Calculations on rock salt tin(II) telluride [Fm-3m, #225] with r2SCAN yield a ΔEf of -0.26 eV/atom. In experiments on it, the formation enthalpy is -61.1 kJ/mol (cubic).

Calculations on double perovskite strontium magnesium tungstate [I4/m, #87] with r2SCAN with independent particles and HSE06's gap yield an ε∞ (IPA) of 4.17, an Abbe's number of 26.5, a variation of the optical absorption onset with polarisation of 0.01 eV, a maximum theoretical power conversion efficiency (PCE) of a solar absorber layer 500 nm thick of 0.0 % and a linear absorption coefficient at a wavelength of 589 nm of 0.00 per μm.

With PBEsol, we obtain for BeNH (beryllium imide) [P4/nmm, #129] an electron–phonon contribution to dE_g/dT near 300 K (lattice held fixed) of -0.180 meV/K, a clamped-ion dielectric permittivity within GGA-PBEsol of 3.4, a static dielectric permittivity εs from the PBEsol functional of 5.5 and an average energy of the IR-active phonons calculated with PBEsol of 121 meV.

With HSE06, we obtain for Ca3AsCl3 [Pm-3m, #221] a calculated bandgap of 2.76 eV.

Calculations on NaTl2F3 [I4/mmm] with HSE06 yield a calculated bandgap of 3.80 eV.

Calculations on PdPtSn4 [P4/mmm] with phonons alone in r2SCAN, at 300 K yield an electron MFP at 300 K from r²SCAN of 13.0 nm.

Calculations on LiTiCuZn [F-43m, #216] with r2SCAN yield a ΔEf of -0.05 eV/atom.

With PBEsol, we obtain for SrPdP [P-6m2] a theoretical density of 5.82 g/cm^3 and a DOS at the Fermi level of 0.48 per eV per atom.